We ran r²SCAN on Y6Cu2In (space group Immm, no. 71) and found that its volume is 27 Å³ per atom. We ran r²SCAN on FeNi4Zn3 (space group P4/mmm, no. 123) and found that its volume is 12 Å³ per atom.